formula  symmetry  case  theory  remark  result  experiment
cobalt silicide (CoSi)  No. 59  -  PET-OMat-S (machine-learned potential)  -  average volume per atom 11.2 Å³/atom  -
InB₂P₃  No. 63  -  PW91  doubtful  density of states N(E) averaged over approximately E_F ± 0.4 eV 0.267 states/eV per atom  -
Y₄PTe₃  No. 221  -  r2SCAN+rVV10  doubtful  density of states N(E) averaged over approximately E_F ± 0.2 eV 0.524 states/eV per atom  -
Cr2AlNbSe6  R3  -  HSEsol  -  magnetization M 0.40 μB/atom  -
hafnium arsenide (HfAs)  No. 225  -  RPBE  -  density of states N(E) averaged over approximately E_F ± 0.2 eV 0.484 states/eV per atom; average band velocity magnitude at E_F 8.012 10⁵ m/s; Voigt–Reuss–Hill shear modulus 55.37 GPa; E_VRH 144.1 GPa; elastic stiffness constant C11 291.1 GPa; elastic stiffness constant C12 35.29 GPa  -
NaLiB₂H₈  No. 38  -  PET-MAD-S 1.6 (machine-learned potential)  -  average volume per atom 8.8 Å³/atom  -
CdZn₂SeTe₂  No. 8  -  MACE-MPA-0 (machine-learned potential)  -  bulk modulus 44 GPa  -
sodium lithium sulfide (Na₅LiS₆)  No. 38  -  DFT (LDA)  -  hole effective mass m_h* harmonically averaged over directions 0.972 m0  -
scandium aluminum nitride (Sc₂AlN₃)  No. 164  -  GW (G0W0 from PBE)  -  calculated E_gap 1.37 eV  -
Ga₅P₂As₃  No. 44  -2% [010] uniaxial strain  DFT-PBEsol  -  d_max from Ga to its first coordination shell 2.436 angstrom; average Poisson strain 0.452 %  -
cubic BaSnO₃  -  -  DFT-PBE  -  ρ 6.870 g cm⁻³; ⟨d_NN⟩ 2.268 angstrom; a 4.189 angstrom; average distance from the Ba site to its 12 nearest neighbors 2.962 angstrom  density 7.23 g/cm³ (calculated from lattice parameter), a = 4.101 Å (cubic perovskite, powder, X-ray diffraction)
tantalum niobium nitride (TaNbN₂)  No. 187  -1% [0001] uniaxial strain  WC  -  calculated E_gap 0.00 eV  -
hafnium molybdenum nitride (HfMoN₂)  No. 58  +0.5% [010] uniaxial strain  PET-OMAD-S (machine-learned potential)  -  average volume per atom 10.8 Å³/atom  -
GdNi₅ intermetallic  No. 191  -  LDA+U  -  magnetization M 0.99 μB/atom  saturation moment per atom 1.13 μB (CaCu5 type, saturation moment per rare earth ion, Ni non-magnetic)
lutetium aluminum nitride (LuAlN₂)  No. 141  -  DFT-PBE  -  average volume per atom 11.3 Å³/atom  -
tin carbide (SnC)  No. 225  -  DFT-PBEsol  -  elastic stiffness constant C44 124.1 GPa; Poisson's ratio ν_H in the Hill approximation 0.209; longitudinal sound velocity v_l (polycrystalline) 6.015 km s⁻¹; S-wave velocity of the polycrystalline material 3.648 km s⁻¹; elastic-constant Debye temperature T_D 506.7 K  -